With r2SCAN, we obtain for the recoil ejection of AlBr from the surface of aluminum (110) (clean starting surface, added bromine coverage 6.7 nm⁻²) (whole AlBr group kicked away from the surface along its normal, ligands shared with neighbours included, 7 Al-Al, 1 Al-Br and 1 Br-Al surface bonds, Al 2.24 Å below the topmost atom, 0.90 nm² slab cell at 0 K) a mean Bader charge of the Al bonded to it (before the kick) of 0.14 e and a mean Bader charge of the Br bonded to it (before the kick) of -0.79 e.